DFT results

PbCdSe2 (space group I-42d) by DFT (r2SCAN) → formation energy -0.57 eV/atom
Y4CSn2 (space group I4/mmm) by DFT (r2SCAN) → formation energy -0.87 eV/atom